I-loss step SiIN(C(CH3)(NCH3))(CH3)* → SiN(C(CH3)(NCH3))(CH3)* + I* on the mixed Sc/Si-terminated ScSi(010) slab (axes c < a < b) / rev-vdW-DF2 / imaginary frequency of the transition state (magnitude, rigid slab): 22 cm-1 / net atomic Bader charges summed over the adsorbate in the transition state: -1.72 e / zero-point energy contribution to the forward activation barrier: -0.01 eV
the reaction Ru(C2H5)Cp(CO)* → Ru(C2H5)(Cp)* + CO* on Ru(10-15) / rev-vdW-DF2 / imaginary frequency of the transition state (magnitude, rigid slab): 203 cm-1 / zero-point energy contribution to the forward activation barrier: -0.01 eV